Simulation summary

Crystal, Case, Theory, Remark, Workfunction [eV]
NbSSe, "2D sheet, fixed MoSSe cell", PBEsol, doubtful, 5.78
CoMoS2Se2, "2D sheet, uniaxial ΔL/L_0 = -3% along the in-plane direction orthogonal to a shortest lattice vector", PBEsol, -, 4.94
ZrSnSe4, 2D sheet, revPBE, -, 5.84
ReSeTe, 2D sheet, r2SCAN, -, 4.24
FeSe, sheet, PBE, doubtful, 4.40
ordered Zr0.5Ti0.5PCl, "2D sheet, under an in-plane biaxial strain of +0.5%", PBE, doubtful, 5.56
SnSeTe, 2D sheet, PBEsol, doubtful, 4.94
MoVS3Te, "2D sheet, under an in-plane biaxial strain of +1.2%", PBEsol, doubtful, 5.88
ZnSiS3, sheet, LDA, doubtful, 5.29
NbWS4, 2D sheet, PBE, -, 5.90
ordered Hf0.5Zr0.5SnSe4, "2D sheet, -1.2% uniaxial strain along the shortest lattice vector", PBEsol, -, 5.72
Ta2SiSe2, 2D sheet, PBE+rVV10L, -, 4.77
MoReS4, "2D sheet, under an in-plane biaxial strain of +1.6%", PBEsol, -, 4.48
Cr3Se4, "sheet, +2% uniaxial strain along a shortest lattice vector, other dimensions held", PBEsol, -, 5.17
MoS2, 2D sheet, r2SCAN, -, 5.22
VSnS4, "2D sheet, under an in-plane biaxial strain of -0.75%", PBEsol, -, 5.86
NiO, "2D sheet, uniaxial ΔL/L_0 = -1.2% along the in-plane direction orthogonal to a shortest lattice vector", PBEsol, -, 4.96
MoSnS2Se2, 2D sheet, HSE06, doubtful: this k-mesh is coarse for a metal, 5.81
HfSnSe2Te2, "2D sheet, fixed HfTiSe2Te2 cell", r2SCAN+rVV10, doubtful, 5.19
HfSnTe4, 2D sheet, LDA, -, 5.53
HfSnS2Se2, "2D sheet, +1.5% uniaxial strain along the shortest lattice vector", PBEsol, doubtful, 5.91
SnGeTe4, sheet, PBE, -, 5.07
WMo2SnTe8, "sheet, +2.25% uniaxial strain in its plane, at right angles to a shortest lattice vector, other dimensions held", PBE+D3(BJ), doubtful, 4.56
ZnAl2Te4, 2D sheet, WC, doubtful, 3.20
MoReTe4, sheet, PBE, -, 4.40
TaInPI, sheet, PBE, doubtful, 3.27
TaWS2Se2, "2D sheet, uniaxial ΔL/L_0 = -1.6% along the in-plane direction orthogonal to a shortest lattice vector", r2SCAN, doubtful, 5.69
ZrMoS4, 2D sheet, RPBE, -, 6.02
ordered Hf0.5Zr0.5TeSe, 2D sheet, PW91, doubtful, 4.91
ordered Hf0.5Zr0.5SnTe4, 2D sheet, PBEsol, -, 5.00
Re2S3Se, sheet, r2SCAN, doubtful, 4.43
VWTe4, sheet, PBEsol, -, 4.90